Simulation summary

the second intermediate in the aqueous cleavage of the In-O bond of In(OH)2(H2O)-OSi(OH)3 (a cluster model of a silicate of In) by HF2⁻ (3 further explicit waters, etchant at 1 mol/L, a path on which the metal first binds the new group; at this point: with the bond whole and a new group other than water on the metal) was studied in ωB97M-V/SMD//B3LYP-D4, where its Wiberg index of the scissile In–O bond to the leaving group equals 0.37, its IAO charge on the central In atom equals 1.59 e and its IAO charge on the leaving O equals -1.04 e.